Computed values

Nb1 Ru2 Ta2 W1 (Cmmm, #65) by HSE06 -> N(E) within ~0.4 eV of E_F 0.514 states/eV per atom
hexagonal CdTe, Mn-on-Cd substitution, 1 out of 18 by SevenNet-0 (machine-learned potential) -> ΔE_sub 0.71 eV
Hg3 Te4 Zn1 (I-42m, #121), (100) facet, 9.6 Å thick film by HSE06 -> valence band maximum below the vacuum level 5.66 eV
Ca3Y3As2PS3 (Cm) by TASK (remark: doubtful) -> electron effective mass 0.34 mₑ
Cl3 Li2 Tl1 (Immm, #71), (010) facet, 5.1 Å thick film by HISS -> valence band maximum below the vacuum level 8.04 eV
antifluorite Mg₂Ge (Fm-3m, #225), Ta-on-Mg substitution, 1 out of 32 by r2SCAN (remark: doubtful: the moment doesn't fit the electron count, so bands are partly filled on this k-mesh) -> computed largest E_g near the Fermi energy 0.233 eV, computed ε(lowest unoccupied) − ε(highest occupied) 0.000 eV [lab value: undoped Mg2Ge (antifluorite, Fm-3m): band gap = 0.54 eV (298 K, indirect)]
RhNiSi2 (P4mm), Pt substituting for Ni, 1 in 8 by optB88-vdW (remark: doubtful: it includes the strain energy of another functional's geometry) -> ΔE_sub -0.31 eV
C1 O1 Ti2, (110) slab, roughly 8 Å in thickness, outermost Ti sites occupied by Ni by rev-vdW-DF2 -> N(E) within ~0.2 eV of E_F 0.579 states/eV per atom
Na2 O6 Te1 Ti1 (R-3, #148), neutral Ti-on-Te antisite, supercell of 40 atoms by r2SCAN -> mean outward NN displacement Δr around the defect -0.021 angstrom
Bi1 La2 Te1 (I4₁/amd, #141), (001) facet, 9.7 Å thick film by optPBE-vdW (remark: doubtful) -> work function Φ 3.28 eV
Cr1 Ni7 (Fm-3m, #225) by PBEsol+DMFT -> largest screened d-shell local moment in the paramagnetic phase 3.046 Bohr magnetons, maximum instantaneous local moment of a d shell 3.434 Bohr magnetons
Ag1 Al4 Ti3 (P2/m, #10), W-on-Ti substitution (next to 8 Al and 4 Ti), x_W = 16.7% by MS-B86bl -> N(E) within ~0.4 eV of E_F 0.596 states/eV per atom